First-principles data

formula & symmetry & method & remark & result \\
\hline
Rb2BiHBr6 & Cm & r2SCAN+rVV10 & - & distance to the next valence band 0.48 eV \\
monoclinic TmNbO$_{4}$ & - & r²SCAN & 4f levels left out & calculated least direct gap 4.28 eV \\
Na2PaU2Se6 & C2/m & HSE06 & - & calculated band gap 0.8 eV \\
Se3 Sn1 & P2$_{1}$/m, no. 11 & r2SCAN+rVV10 & - & resistivity times mean free path along worst axis 209 ×10⁻¹⁶ Ω m² \\
Cr1 F2 Se1 Sn1 & P4/mmm, no. 123 & r²SCAN & - & magnetic moment 0.8 μB/atom \\
GaAtCl & C2/m & r2SCAN+rVV10 & - & mean Bader basin volume (Ga) 18.1 Å³; mean Bader basin volume (At) 50.8 Å³; mean Bader basin volume (Cl) 34.9 Å³ \\
ZrCuZnSn & Pmmm & r²SCAN & - & electrons per atom (filled shells, Sn 5s) 1.4; band centre from the Fermi level (filled shells, Sn 5s) -8.09 eV; electrons per atom (filled shells, Sn 5p) 3.2; band centre from the Fermi level (filled shells, Sn 5p) -3.46 eV \\
Cu2 La3 Rh2 Si4 & Immm, no. 71 & r²SCAN & - & formation energy -0.8 eV/atom \\
Cu1 Na2 Sb2 & C2/m, no. 12 & r2SCAN+rVV10 & - & mean Bader charge (Na) 0.82 e; mean Bader charge (Cu) -0.14 e; mean Bader charge (Sb) -0.75 e \\
LiCaTiF6 & Cc & HSE06 & - & calculated band gap 3.4 eV \\
Ga3 Li1 Ru2 & Cmmm, no. 65 & r²SCAN & - & volume 14 Å³/atom \\
Ga1 S1 Y3 & Cmcm, no. 63 & r2SCAN+rVV10 & - & elastic constant (C11) 112 GPa; elastic constant (C12) 58.3 GPa; elastic constant (C13) 46.5 GPa; elastic constant (C22) 99.9 GPa; elastic constant (C23) 50.6 GPa; elastic constant (C33) 135 GPa \\